DFT results

r²SCAN predicts that rhombohedral AlInP2 in R3m, No. 160 (-1.2% strain applied along the [11-20] axis) has an average transverse strain of 0.310 %.
GGA-PBEsol gives tetragonal Ru2CaSrO6 in I-42m, No. 121 (+1.5% strain applied along the [110] axis) an average transverse strain of -0.687 %.
GGA-PBE gives rhombohedral NbTaLi2O6 in R3, No. 146 (+2% strain applied along the [0001] axis) an average transverse strain of -0.504 %.
PBE+D3(BJ) gives trigonal Te (-4.5% strain applied along the [1-100] axis) an average transverse strain of 1.389 %.
r²SCAN predicts that LiLaBi2 in P4/nmm (+0.75% uniaxial strain along [110]) has an average transverse strain of -0.284 %.
GGA-PBE predicts that ZrTiO4 in I-4m2 (-1.5% uniaxial strain along [001]) has an average transverse strain of 0.477 %.
GGA-PBE predicts that tetragonal TiCa2SiO6 in P4/mmm, No. 123 (-1.5% strain applied along the [001] axis) has an average transverse strain of 0.375 %.
GGA-PBEsol predicts that HgS in P63mc (+1% uniaxial strain along [11-20]) has an average transverse strain of -0.382 %.
GGA-PBE predicts that SmB5P in P4mm (+1.2% uniaxial strain along [001]) has an average transverse strain of -0.184 %.
GGA-PBEsol gives rutile HfO2 (+3% strain applied along the [110] axis) an average transverse strain of -0.367 %.
GGA-PBE predicts that Ca2ZnN2 in I4/mmm (-1.2% uniaxial strain along [110]) has an average transverse strain of 0.234 %.
GGA-PBE gives rhombohedral Ti4HfN5 in R-3m, No. 166 (+0.75% strain applied along the [11-20] axis) an average transverse strain of -0.175 %.
LDA predicts that trigonal SnSi3 in P3m1, No. 156 (-0.8% strain applied along the [11-20] axis) has an average transverse strain of 0.191 %.
GGA-PBE predicts that rhombohedral LaGaO3 in R-3c (+1.5% uniaxial strain along [0001]) has an average transverse strain of -0.328 %.
GGA-PBEsol predicts that rhombohedral Zn2Mg3O5 in R-3m, No. 166 (-1% strain applied along the [1-100] axis) has an average transverse strain of 0.250 %.
GGA-PBEsol gives rhombohedral AlScO3 in R32, No. 155 (-2% strain applied along the [0001] axis) an average transverse strain of 0.491 %.
GGA-PBEsol predicts that hexagonal CoTiSi in P-62m, No. 189 (+1.5% strain applied along the [0001] axis) has an average transverse strain of -0.471 %.
LDA predicts that L10 CuNi (-0.5% strain applied along the [110] axis) has an average transverse strain of 0.212 %.
GGA-PBE predicts that wurtzite CdTe in P63mc (-0.5% uniaxial strain along [0001]) has an average transverse strain of 0.139 %.
GGA-PBE predicts that rhombohedral SnZn3MgO6 in R3m, No. 160 (-1% strain applied along the [1-100] axis) has an average transverse strain of 0.396 %.
GGA-PBEsol predicts that rhombohedral Cd7S5Se2 in R3m, No. 160 (+1% strain applied along the [1-100] axis) has an average transverse strain of -0.362 %.
GGA-PBEsol gives LiLaZn4Ge4 in P4mm (-1.5% uniaxial strain along [110]) an average transverse strain of 0.548 %.
LDA predicts that trigonal Cd8S7Se in P3m1, No. 156 (+4.5% strain applied along the [1-100] axis) has an average transverse strain of -1.667 %.
GGA-PBE predicts that Li3Bi in P63/mmc (-0.8% uniaxial strain along [0001]) has an average transverse strain of 0.018 %.
PBE+D3(BJ) gives hexagonal MoTiSe4 in P-6m2, No. 187 (+1% strain applied along the [0001] axis) an average transverse strain of -0.073 %.
GGA-PBEsol gives tetragonal NbGeSb in P4/nmm, No. 129 (+3% strain applied along the [110] axis) an average transverse strain of -0.463 %.
GGA-PBEsol gives Sn5Ge3Si4 in P3m1 (-4.5% uniaxial strain along [1-100]) an average transverse strain of 1.204 %.
PBE+D3(BJ) gives trigonal ReMoW2Se8 in P3m1, No. 156 (-1% strain applied along the [1-100] axis) an average transverse strain of 0.180 %.
GGA-PBE predicts that InAlN2 in P3m1 (+2% uniaxial strain along [0001]) has an average transverse strain of -0.454 %.
r²SCAN predicts that palladosilicide (Pd2Si) (-2.4% strain applied along the [1-100] axis) has an average transverse strain of 1.150 %.
GGA-PBEsol gives trigonal Na2PO8Cl in P3, No. 143 (-1.5% strain applied along the [0001] axis) an average transverse strain of 1.122 %.
GGA-PBEsol predicts that trigonal SiGe in P3m1, No. 156 (-1% strain applied along the [0001] axis) has an average transverse strain of 0.175 %.